First-principles data

PBE0@PBE gives a free-standing 2D crystal of GeBi₂SeTe₃ (remark: doubtful) an ionization energy of 6.41 eV.